hydroxylated anatase TiO2(001), with 4.7 terminal OH per nm², surface Ti atom (bonded to 5 O, and to O of the adsorbate; 1.6 Å below the adsorbate-free surface's top heavy atom) beside the adsorbed product of the step OH* + HCOOH → O2CH* + H2O, coverage 0.78 per nm² by r²SCAN ΔSCF on r²SCAN+rVV10 geometries (remark: the real surface's full reconstruction is left out; the product may have lower forms; less sure for a transition metal in a compound) => Ti 2p3/2 binding energy shift relative to the substrate peak 0.13 eV, Ti 2p3/2 initial-state shift vs. the substrate line 0.03 eV, final-state contribution to the Ti 2p3/2 core-level shift relative to the substrate peak 0.10 eV